When Hf4GePN2 [P-6m2] is calculated with r2SCAN, the absorption of a small sphere in water (400 to 700 nm) is 14 μm²/μm³ and the absorption of a small sphere in water (700 to 1350 nm) is 4.8 μm²/μm³.
We ran r2SCAN on HfTi2Bi [P4/mmm] and found that its nearest neighbours (Hf–Ti) is 2.98 Å and its nearest neighbours (Ti–Bi) is 2.98 Å.
When Rb2KCrH6 [Fm-3m] is calculated with r2SCAN, the energy above hull is 0.0 meV/atom, the cohesive energy is 2.28 eV/atom and the density is 2.74 g/cm³.
We ran r2SCAN on Ti4Ir5Ga [P4/mmm] and found that its colour CIELAB (L*) is 79, its colour CIELAB (a*) is -1, its colour CIELAB (b*) is 2 and its colour CIELAB (C*) is 2.
We ran r²SCAN+rVV10 on La4NiBi2 [I4/mmm] and found that its volume is 32.6 Å³ per atom.
When CoIr [Cm] is calculated with r2SCAN, the mean Bader basin volume (Co) is 10.0 Å³ and the mean Bader basin volume (Ir) is 15.5 Å³.
We ran r2SCAN on MgCuZn [P-4m2] and found that its unscreened plasma energy of free electrons is 5.57 eV, its least unscreened plasma energy over polarisations is 5.38 eV, its lowest plasmon is 11.97 eV, its plasmonic quality −ε1/ε2 at 633 nm is 1.1, its sunlight absorbed by an opaque piece is 24 % and its daylight through a 10 nm film is 24 %.
When Sc4OsCl4 [C2/c] is calculated with r2SCAN, the electrons per atom (filled shells, Sc 3d) is 1.7, the band centre from the valence band top (filled shells, Sc 3d) is -2.24 eV, the electrons per atom (filled shells, Os 5d) is 7.0, the band centre from the valence band top (filled shells, Os 5d) is -2.40 eV, the electrons per atom (filled shells, Cl 3p) is 5.5 and the band centre from the valence band top (filled shells, Cl 3p) is -6.06 eV.
We ran r2SCAN on CsPdGaF6 [P312] and found that its field gradient Vzz (Cs) is -11.2 ×10²¹ V/m², its field gradient's asymmetry (Cs) is 0.00, its quadrupole coupling size (Cs) is 0.933 MHz, its highest NQR line (Cs) is 0.200 MHz, its field gradient Vzz (Ga) is 0.64 ×10²¹ V/m² and its field gradient's asymmetry (Ga) is 0.00.
When CuNiI4 [C2] is calculated with r²SCAN+U+rVV10, the magnetic moment is 0.00 μB per atom.
When C14H15NO4 [C2/c] is calculated with r²SCAN with spin–orbit coupling, the valence spin splitting is 0.00 meV, the valence spin splitting coefficient α is 0.00 eV Å, the conduction spin splitting is 0.00 meV and the conduction spin splitting coefficient α is 0.00 eV Å.
When VO(SeO3) [P21/c] is calculated with r²SCAN+U, the hole mass (at 3° from c) is 4.1 m_e, the hole mass (along b) is 7.3 m_e and the hole mass (at 3° from the normal to the bc plane) is 20 m_e.
When CaIrO3-type MgGeO3 is calculated with r2SCAN, the elastic constant (C11) is 509 GPa, the elastic constant (C12) is 48.6 GPa, the elastic constant (C13) is 66.3 GPa, the elastic constant (C22) is 360 GPa, the elastic constant (C23) is 103 GPa and the elastic constant (C33) is 407 GPa.
We ran r²SCAN+U on NaAc3Mn2O9 [P-3m1] and found that its electron mass (in the ab plane) is 1.1 m_e and its electron mass (along c) is 1.4 m_e.
We ran r²SCAN+rVV10 on TiOCl3 [P2_1] and found that its electron mass (along a) is 1.1 m_e and its electron mass (along b) is 10 m_e.
We ran r2SCAN on La6Ge3S14 [P3] and found that its electron density of states mass is 1.5 m_e, its effective density of conduction states at 300 K is 4.5e+19 per cm³, its distance to the next conduction band is 0.23 eV, its hole mass is 2.5 m_e, its hole density of states mass is 3.6 m_e and its effective density of valence states at 300 K is 1.7e+20 per cm³.